First-principles data

bismuth scandate (BiScO3) (space group Pnma) by r2SCAN => rms displacement along one axis at 0 K (Bi) 0.033 Å, rms displacement along one axis at 0 K (Sc) 0.041 Å, rms displacement along one axis at 0 K (O) 0.060 Å
BaN2H6Br2 (space group R-3m) by r2SCAN+rVV10 => rms displacement along one axis at 0 K (Ba) 0.044 Å, rms displacement along one axis at 0 K (N) 0.081 Å, rms displacement along one axis at 0 K (H) 0.162 Å, rms displacement along one axis at 0 K (Br) 0.052 Å
scheelite-type lanthanum arsenate by r2SCAN => rms displacement along one axis at 0 K (La) 0.033 Å, rms displacement along one axis at 0 K (As) 0.034 Å, rms displacement along one axis at 0 K (O) 0.058 Å
TlHgCl3 (space group Pnma) by r2SCAN+rVV10 => rms displacement along one axis at 0 K (Tl) 0.048 Å, rms displacement along one axis at 0 K (Hg) 0.045 Å, rms displacement along one axis at 0 K (Cl) 0.066 Å
D011 nickel trialuminide by r2SCAN => rms displacement along one axis at 0 K (Ni) 0.040 Å, rms displacement along one axis at 0 K (Al) 0.053 Å
ZnLaPO (space group R-3m) by r2SCAN => rms displacement along one axis at 0 K (La) 0.033 Å, rms displacement along one axis at 0 K (Zn) 0.046 Å, rms displacement along one axis at 0 K (P) 0.048 Å, rms displacement along one axis at 0 K (O) 0.059 Å
Ga5W2 (space group P4/mbm) by r2SCAN => rms displacement along one axis at 0 K (W) 0.028 Å, rms displacement along one axis at 0 K (Ga) 0.043 Å
SD-Li2PO2N by r2SCAN => rms displacement along one axis at 0 K (Li) 0.080 Å, rms displacement along one axis at 0 K (P) 0.038 Å, rms displacement along one axis at 0 K (O) 0.056 Å, rms displacement along one axis at 0 K (N) 0.052 Å